First-principles data

Gd2YO3BrF2 (P-3m1); r2SCAN+rVV10; calculated band-gap energy: 2.5 eV
orthorhombic bismuth metasilicate (Cmc21); G0W0 with spin-orbit coupling; calculated band-gap energy: 4.2 eV
Cu3VTe3Se (R3m); hybrid DFT (HSE06); calculated min. direct gap: 1.47 eV; calculated E_gap with SO coupling: 1.04 eV
Zr5Hg2Tl2C2N2(0001) surface (P-3m1); DFT (r2SCAN) (remark: on (0001), nearest to Hg and Tl); dissociative adsorption barrier of gas-phase H2 (r2SCAN): 1.61 eV; transition-state (TS) energy for H2 splitting at the r2SCAN level: 1.61 eV
BeAl3SiAs5 (P2), silicon-site gallium; the study of a defect (r2SCAN, against HSE06's band edges); defect formation energy for a midgap Fermi level, minimized over the allowed atomic chemical potentials: -1.20 eV
Pb18Ti5TeO36 (Cm); r2SCAN+rVV10; heat of formation: -1.6 eV/atom
LaCuO2 (R-3m); optB86b-vdW; V/N: 18 Å3/atom
orthorhombic lead magnesium tungstate; r2SCAN+rVV10; calculated density: 9.30 g/cm³; formation energy ΔE_cp relative to the most competing phases: -17 meV per atom; cohesive energy E_c: 5.50 eV/atom; vs measured: Pb2MgWO6 (C2221): density = 9190 kg/m³